Calculated properties

4H-carborundum, silver-for-silicon substitution (Ag_Si), ground-state structure at each charge state q / HSE (remark: not checked against measurements) / relaxation volume of the defect with charge +1, electron chemical potential at the VBM 8.1 Å3 / ΔV_rel (q = +1, EF = EC) 8.5 Å3 / dE_f/dε_∥ ((001) biaxial strain, tension positive, charge state +1, EF = E_VBM) -213 meV/% / strain derivative of the defect formation energy for uniaxial stress along [100] (tensile strain positive), charge state +1, EF at the VBM, minimum over defect orientations -126 meV/% / strain coefficient of the formation energy (tension positive) for uniaxial loading along [100] with free lateral relaxation, most positive over orientations, charge +1, Fermi level at EV -63 meV/%
CH3C(O)2CHC(CH2)O* + O* -> CH3C(O)2CHC(CH)O* + OH* on Mo (110) / optB88-vdW//rev-vdW-DF2 (remark: not checked against measurements) / reaction energy relative to isolated adsorbed species, without coadsorbate interactions 0.94 eV